compound & space group & case & functional & remark & result \\
\hline
monoclinic hafnium oxide & P2$_1$/c, No. 14 & Ir dopant on a Hf site (IrHf), M$_{tot}$ = 0 μ_B at q = -1, M$_{tot}$ = 1 μ_B at q = -2 & HISS & a lower electronic state was found; one charge is never the lowest (negative U); from an extrapolated curve; such values missed their lab check & E$_{rel}$ (q = -2, from the q = -1 geometry) 1.84 eV \\
diamond cubic Si & Fd-3m & Sb on Si's site next to interstitial H, net spin 0 μB at charge +2 and 1 μB at charge +1 & HISS & one charge is never the lowest (negative U); the pair isn't bound at some charges; such values missed their lab check & E$_{rel}$ (q = +2, from the q = +1 geometry) 0.08 eV; S (q = +2, from the q = +1 geometry) 2.9; effective mode energy in charge state +2, one-dimensional +2/+1 configuration coordinate 28 meV; E$_{rel}$ (q = +1, from the q = +2 geometry) 0.08 eV; S (q = +1, from the q = +2 geometry) 2.8; effective mode energy in charge state +1, one-dimensional +2/+1 configuration coordinate 28 meV \\
β-silicon nitride & - & Ge dopant on a N site (GeN), N site surrounded by 3 Si atoms averaging 1.73 Å away, m$_{tot}$(q = +1) = 0 μB, m$_{tot}$(q = 0) = 1 μB & DFT (r2SCAN) & one charge is never the lowest (negative U); such values missed their lab check & E$_{rel}$ (q = +1, from the q = 0 geometry) 0.97 eV; S (q = +1, from the q = 0 geometry) 26; effective mode energy in charge state +1, one-dimensional +1/0 configuration coordinate 31 meV; E$_{rel}$ (q = 0, from the q = +1 geometry) 1.36 eV; S (q = 0, from the q = +1 geometry) 47; effective mode energy in charge state 0, one-dimensional +1/0 configuration coordinate 25 meV \\
4H-silicon carbide & - & Hg dopant on a Si site (HgSi), h configuration on the Si sublattice, M(q = -1) = 1 μ_B, M(q = -2) = 0 μ_B & HISS & such values missed their lab check & E$_{rel}$ (q = -1, from the q = -2 geometry) 0.33 eV; S (q = -1, from the q = -2 geometry) 7.2; effective mode energy in charge state -1, one-dimensional -1/-2 configuration coordinate 38 meV; E$_{rel}$ (q = -2, from the q = -1 geometry) 0.36 eV; S (q = -2, from the q = -1 geometry) 7.3; effective mode energy in charge state -2, one-dimensional -1/-2 configuration coordinate 41 meV \\